Calculated properties

Sc2GaAlN4 [Pmm2]; PBE; formation energy: -1.23 eV per atom
NbCl5 [Immm, orthorhombic]; PBE (remark: doubtful: it includes the strain energy of another functional's geometry); formation energy: -0.88 eV per atom [observed: NbCl5 (monoclinic, C2/m): formation enthalpy = -797.5 kJ/mol (298 K)]